## Dy(SO4)F (space group Pnma)
r²SCAN results
remark: 4f levels left out
calculated minimum direct energy gap: 6.99 eV

## Tl2Ag2USe4 (thallium silver uranium selenide) (space group C2/m)
HSE results
calculated minimum direct energy gap: 1.64 eV

## La3Ir3Ga intermetallic (space group Cmcm)
r²SCAN results
Ir–Ga nearest-neighbor distance: 2.55 Å
nearest-neighbour spacing d(Ir–Ir): 2.90 Å
La–Ir nearest-neighbor distance: 2.95 Å

## Gd3Fe4CmO12 (space group Pm)
r²SCAN+U results
electron effective mass: 6.20 m₀

## Pb3O2I2 (space group Pnma)
r²SCAN+rVV10 shifted to the HSE06 gap results
direct optical absorption onset E_onset at 1 μm⁻¹: 3.21 eV
calculated absorption edge offset above Eg: 0.32 eV
direct optical absorption onset E_onset at 10 μm⁻¹: 3.61 eV
direct absorption coefficient at 589 nm: 0.00 per μm
theoretical maximum power conversion efficiency of a 0.5 μm thick solar cell from direct absorption: 2.6 %

## Ni2RuPtAl4 (space group R-3m)
r²SCAN results
volume: 12.9 Å³ per atom

## Sr3PdAg2 intermetallic (space group Pnma)
r²SCAN results
formation enthalpy: -0.39 eV/atom

## C7H5F2NO2 (space group P212121)
r²SCAN+rVV10 results
C 2p PDOS per atom integrated over occupied states: 2.6
normalized first moment of the occupied C 2p projected density of states about the VBM: -4.91 eV
H 1s PDOS per atom integrated over occupied states: 0.6
normalized first moment of the occupied H 1s projected density of states about the VBM: -6.37 eV
O 2p PDOS per atom integrated over occupied states: 4.6
normalized first moment of the occupied O 2p projected density of states about the VBM: -3.42 eV

## Cs2NaTmBr6 (cesium sodium thulium bromide) (space group Fm-3m)
r²SCAN+rVV10 results
Tm–Br nearest-neighbor distance: 2.73 Å
Na–Br nearest-neighbor distance: 2.84 Å
Cs–Br nearest-neighbor distance: 3.94 Å

## TiMo2Cr intermetallic (space group F-43m)
r²SCAN results
nearest-neighbour spacing d(Mo–Mo): 2.68 Å
Ti–Cr nearest-neighbor distance: 2.68 Å
Ti–Mo nearest-neighbor distance: 2.68 Å

## Sr3Rh4Zn2 intermetallic (space group C2/m)
r²SCAN results
Js: 0.021 T
spin polarization P at the Fermi energy: -37 %

## ZnTiF6 (zinc titanium fluoride) (space group Fm-3m)
r²SCAN results
shear elastic modulus: 37.2 GPa
E-modulus: 98.9 GPa
Poisson ratio: 0.33
volumetric mass density: 3.24 g cm⁻³
bulk modulus (K): 95.8 GPa
elastic anisotropy index Aᵁ: 2.5

## NiZnGa intermetallic (space group Pmmm)
r²SCAN results
formation enthalpy: -0.28 eV/atom

## C14H11Cl2NO (space group P-1)
r²SCAN+rVV10 results
calculated minimum direct energy gap: 1.90 eV

## Sr3Ga2Al4 intermetallic (space group C2/m)
r²SCAN results
small-sphere absorption in water over the 400–700 nm range: 13 μm²/μm³
small-sphere absorption in water over the 700–1350 nm range: 4.2 μm²/μm³

## C5H8N2 (space group P21/c)
r²SCAN+rVV10 results
compression modulus: 12 GPa